Within LDA, the (11-20) surface of ScGaN2 (R-3m) (9.3 Å film) is found to have an ionization potential (IP) of 4.38 eV.
Within PBE, the B_C defect in Nb3AlCN3 (Pmm2, No. 25) (1 out of 4) is found to have an energy of substitution of 0.60 eV.
The V_In^× defect in ordered In0.5Ga0.5S (P-6m2, No. 187) (32-atom cell, chemical potentials of the pure elements) was studied in MACE-MPA-0+D3(BJ) (machine-learned potential), where its energy of formation equals 2.75 eV.
ordered In0.5Ga0.25Al0.25N (Pm, No. 6) was studied in PBE, where its vt (polycrystal) equals 3.584 km s⁻¹ and its elastic Debye temperature θD equals 500.2 K.